Simulation summary

Crystal, Symmetry, Method, Remark, E_f [eV per atom]
Co₂Cu, P3̄m1, LDA, doubtful: it includes the strain energy of another functional's geometry, 0.09
Bi₃SbSeTe₅, Cm, rVV10, -, -0.21